Computed values

When the gas-phase reaction Ti(NHEt)(NMe2)3 → TiH(NMe2)3 + HN=CHMe is calculated with ωB97M(2)//PBE0-D3(BJ) (remark: not checked against measurements), the ΔH(298 K) of reaction is 179.8 kJ mol⁻¹.

We ran r2SCAN on hydrogen interstitial (H_i) in low-density amorphous InGaZnO4, density 5.53 g/cc (168-atom cell, configuration 1) (remark: a learned potential made the glass; not checked against measurements; the RPA puts such levels lower in energy) and found that its charge transition level ε(+1/-1) below the CBM using the lowest-energy site of each charge state (-1 state restricted to the hydride) is -0.93 eV and its trap depth below EC of the (+1/-1) level, with the energetically preferred site taken for each charge is -0.53 eV.

When the reaction [C4H10O3Si]H* + MoCl5 → [C4H10O3Si]MoCl4* + HCl at a full inhibitor layer of butyltrihydroxysilane (bound by Si(nBu)(OH)3 → SiC4H11O3* + ½ H2; 5.4 per nm²), less one molecule per cell, on clean W(110) (cell footprint 1.48 nm²) is calculated with r2SCAN+rVV10 (remark: an unconfirmed saddle; the reference layer relaxed to a lower form), the Bader atomic charge of the O atom taking part in the reaction, at the transition state is -1.52 e, the Bader atomic charge of the H atom taking part in the reaction, at the transition state is 0.37 e, the Bader atomic charge of the Mo atom taking part in the reaction, at the transition state is 1.78 e and the Bader atomic charge of the Cl atom taking part in the reaction, at the transition state is -0.31 e.

We ran RPBE//rev-vdW-DF2 on the reaction cyclo[CCH2CH2CHCHCH2CH2CH]* → cyclo[CCH2CHCHCHCH2CH2CH]* + H* on Si-terminated IrSi(011) (axes b < a < c) and found that its activation energy from the adsorbed reactant is 0.04 eV.

We ran r2SCAN on r2SCAN+rVV10 geometries on an M-phase (P21/c) HfO2 (-111) film with 6 layers of metal ions and vacuum on both sides (bare, doped with 1 N for O and 1 F for O per 44 Å² cell, dopants in the outermost cation layer) (remark: not checked against measurements) and found that its solution energy (taking up HF and NH3 and giving off H2O) is 0.969 eV per N and its change in E_vac(dopant side) − E_vac(far side) due to doping is -0.45 eV.

We ran DD-RSH-CAM on interstitial P in zinc-blende AlAs [F-43m] (remark: the guest may have taken a host atom's site; this charge state isn't settled) and found that its d_min(P–As), q = +2 is 2.32 Å.

We ran LDA on the Ruddlesden-Popper phase Sr4Ti3O10 ((001) film clamped to the lattice of SrVO3, space group Cmce, the ideal Ruddlesden-Popper cell's axes a ≤ b) (remark: the same calculation in r2SCAN+rVV10 missed its lab check; r2SCAN+rVV10 missed a lab check of how strain shifts anatase's soft mode) and found that its a-axis soft-mode frequency is 156 cm^-1, its soft TO mode frequency for E ∥ b is 156 cm^-1, its soft-mode frequency (E ∥ c) is 205 cm^-1, its soft-mode dielectric strength normalised to the sum over all polar phonons (E ∥ a) is 0.24, its b-axis soft-mode contribution normalized to the b-axis ionic dielectric constant is 0.24 and its fractional soft-mode contribution to ε_ion along c is 0.30.

When the gas-phase dissociation RuO2Cl2 → RuOCl2 + O is calculated with PBE0-D3(BJ)//ωB97X-D3(BJ) (remark: not checked against measurements; a ground state's spin is unsure), the bond dissociation energy at 0 K is 3.60 eV.

We ran r2SCAN on a Si dangling bond (backed by three Si, a model of the Pb1 centre) near the interface of Si(001)/SiO2 interface, model 3 (1.0 Å into the Si from interface 1, total charge +1, reaction: Si-H → bare Si + H in a nearby bond) (remark: one path at one site in one model; the same calculation in HSE06 missed its lab check) and found that its reverse reaction barrier is 0.50 eV.

We ran HSE06 on r2SCAN geometries on an O atom (bonded to 2 In and 1 Ga at 1.83 to 2.16 Å) in amorphous In-Ga-Zn-O (In:Ga:Zn = 2:1:1) (pristine, quenched model 7) (remark: such values missed their lab check; a learned potential made the glass) and found that its C_Q (e²qQ/h) of ¹⁷O is 5.57 MHz.

We ran optB88-vdW//rev-vdW-DF2 on the surface reaction Pt(CH3)2_ads → Pt(CH2)(CH3)_ads + H_ads on single-crystal Pt(111) (remark: the same calculation in rev-vdW-DF2 missed its lab check; a stray imaginary mode, so a lower structure may lie near) and found that its activation energy from the adsorbed reactant is 0.69 eV.

When AlMe2(OiPr) adsorbed on TiN(111), with a full layer of NH in the places of the next N (non-dissociative adsorption, θ = 1.08 nm⁻²) is calculated with rev-vdW-DF2 (remark: not checked against measurements; an idealized termination; counts from the monomer, though the vapour can be largely dimers), the adsorbate binding energy Eb (more negative = stronger binding) is -1.17 eV.

When the dissociation of adsorbed I2 to 2 adsorbed I atoms on the Si termination of PtSi(011) (cell with b < a < c) is calculated with rev-vdW-DF2 (remark: this method missed its lab check; no saddle, as the path falls straight to the products; a reactant or product has no intact minimum), the highest energy on the proposed pathway, relative to the vapor-phase reactant is -2.48 eV.

We ran RPBE-D3//r2SCAN+rVV10 on SiMe4 adsorbed on bare rutile TiO2(110) (non-dissociative adsorption, θ = 0.87 nm⁻²) (remark: not checked against measurements; depends on the slab's thickness) and found that its adsorbate binding energy Eb (more negative = stronger binding) is -0.82 eV.

When C_Ga in gallium antimonide (charge state +1, free-carrier scattering neglected, defect concentration 1 × 10²⁰ cm⁻³) is calculated with PBEsol (partly with r2SCAN force constants) + T-matrix and Boltzmann transport (remark: the same calculation in r2SCAN missed its lab check on dopants that give free carriers; the host's gap nearly or wholly closes in this functional; sensitive to a small gap between the defect's levels), the lattice thermal conductivity at 300 K with defect scattering from the mass difference only is 26.0 W/mK.

When the reaction N-H* + MoO2(acac)2 → N-MoO2(acac)* + Hacac (MoO2(acac)2 = bis(acetylacetonato)dioxomolybdenum) at a full inhibitor layer of acetic acid (bound by AcOH + NH2* → C2H3O2* + NH3; 4.3 per nm²), less one molecule per cell, on amorphous Si3N4 with 4.3 NH2 and 4.3 NH per 100 Å² of surface (surface cell area 1.16 nm², p = 10 Pa) is calculated with transition-state theory on HSE06-D3(BJ)//r2SCAN+rVV10 (remark: not checked against measurements; crowded by its periodic images; its edge-sharing tetrahedra may be unusually reactive; one patch of a glass that a learned potential made; the slab has a lower form; with estimated vibrations), the activation energy of the reaction from the adsorbed state, from the local Arrhenius slope at 250 °C is 1.46 eV and the common logarithm of the forward reaction rate coefficient (per second, from the adsorbed state) at 250 °C is -3.4.

We ran transition-state theory on r2SCAN+rVV10 on one CO2 molecule in hydrogenated amorphous carbon with 36 atomic percent hydrogen (simulated as C96H54) (remark: not checked against measurements; the glass is a bond-switching model; for the intact gas, which may also react with the glass; uncertain by an order of magnitude or more; a real film may be far more permeable) and found that its log10 permeability in mol/(m s Pa) at 200 °C (dilute-gas limit, median of 5 cells) is -36.3 and its log10 permeability in mol/(m s Pa) at 400 °C (dilute-gas limit, median of 5 cells) is -30.3.

We ran transition-state theory on r2SCAN+rVV10 on the reaction O-H* + SiH(NMe2)3 → O-SiH(NMe2)2* + HNMe2 (SiH(NMe2)3 = tris(dimethylamino)silane) at a full inhibitor layer of (dimethylamino)trimethylsilane (bound by SiMe3(NMe2) + H* → SiC3H9* + C2H7N; 2.8 per nm²) on amorphous SiO2 surface bearing 4.1 OH groups per nm² (surface cell area 1.45 nm², p = 10 Pa) (remark: not checked against measurements; a higher saddle may lie on the way; an unconfirmed saddle; one patch of a glass that a learned potential made; the by-product is still bonded; the slab has a lower form; with estimated vibrations) and found that its log10 kr (reverse reaction, kr in s⁻¹) at 250 °C is 7.0.

When Ti(0001)-supported Ni6 cluster (lowest total energy among the structures sampled, no cluster-surface reaction) is calculated with r2SCAN+rVV10 (remark: this method missed its lab check; a larger cell may hold a lower, longer shape; the slab's magnetism may be an artefact; a cluster changed between flat and heaped in this method), the energy released per atom when isolated adatoms aggregate into the cluster (positive if exothermic) is 0.38 eV, the detachment energy of one atom to an isolated adatom is 0.55 eV, the excess energy per atom relative to the bulk metal is -0.01 eV, the energy released per atom on forming the adsorbed cluster from free gas-phase atoms (positive if exothermic) is 4.86 eV, the fragmentation energy into adsorbed clusters of 4 and 2 atoms is 0.63 eV and the fragmentation energy into adsorbed clusters of 3 and 3 atoms is 0.63 eV.

We ran r2SCAN on Sb_Ga in gallium(III) arsenide (charge +2, atom: Ga with 4 As at 2.44 to 2.50 Å, 4.1 Å from the defect) and found that its net Bader charge on Ga in the ground state is 0.66 e and its defect-induced change in the Bader charge on gallium is -0.01 e.

We ran optB88-vdW//rev-vdW-DF2 on the reaction 2 Mo3Si(s) + SiH2I2(g) → Mo5Si3(s) + MoI2(s) + H2(g) (remark: not checked against measurements) and found that its reaction energy (electronic) is -1.31 eV, its ΔG at 200 °C with each gas at 1 bar is -0.98 eV, its ΔG at 300 °C with each gas at 1 bar is -0.91 eV and its ΔG at 400 °C with each gas at 1 bar is -0.85 eV.

When Ir on Zr's site in ZrO2 [P42/nmc] (with the pure elements as reservoirs) is calculated with r2SCAN with HSE06 band edges (remark: not checked against measurements), the defect formation energy at mid-gap is 10.34 eV and the equilibrium charge state for a mid-gap Fermi level is 0.00 e.

We ran scalar-relativistic CCSD(T) on a pair of neutral Ti and Br atoms in vacuum (lowest-lying state found, unrestricted orbitals) (remark: unlike r2SCAN's) and found that its 2M_S at R = 1.2 Å is 3 and its 2M_S at R = 2 Å is 1.

When the gas-phase abstraction Ni(dmap)2 + OH → Ni(CH3N(CH3)CHCH(CH3)O)(dmap) + H2O (dmap: 1-dimethylamino-2-propoxide) is calculated with ωB97X-D3(BJ) (ωB97X-V for some structures) (remark: spin-contaminated), the ΔS_rxn at 298 K and 1 bar is 45.0 J/(mol K) and the ΔZPVE from reactants to products is -8.5 kJ mol⁻¹.